Computed values

amorphous Si11Te57S32 by r2SCAN+rVV10 (remark: a learned potential made the glass; the alloy has partly unmixed) → harmonic specific heat at 100 K 0.196 J/g·K, harmonic specific heat at 150 K 0.228 J/g·K, harmonic specific heat at 200 K 0.247 J/g·K, harmonic specific heat at 250 K 0.258 J/g·K, harmonic specific heat at 300 K 0.266 J/g·K, harmonic specific heat at 400 K 0.275 J/g·K
a-Zn₀.₅₁In₀.₃₃Mg₀.₁₆Ox by r2SCAN with HSE06's shift (remark: a learned potential made the glass) → real part of the refractive index at 633 nm 2.056